DFT results

According to DFT-r2SCAN, PdSn$_2$ [I4/mcm] has a bulk modulus B of 92 GPa. At the r2SCAN+U+rVV10 level, Tl$_3$CrCl$_5$ [P4/mbm] shows a magnetic moment of 0.00 μB/atom. At the r2SCAN+rVV10 level, ZrIBr [Pnma] shows a crystal density of 5.62 g/cm^3 and a cohesive energy of 4.22 eV per atom. At the DFT (LDA) level, PdZrF6 [R-3] (compare: mixture) shows a LDA equilibrium volume of 13.91 Å^3/atom, a LDA formation energy of -2.843 eV per atom and a highest LDA on-site magnetic moment of 1.31 μ_B.